Simulation summary

| compound | symmetry | case | theory | volume per atom [Å^3/atom] |
|---|---|---|---|---|
| Mg2STe | P3m1 | +1.2% biaxial strain in the (11-20) plane | PET-OMAD-S (machine-learned potential) | 27.8 |
| Au2Zr | I4/mmm | - | PBE | 19.0 |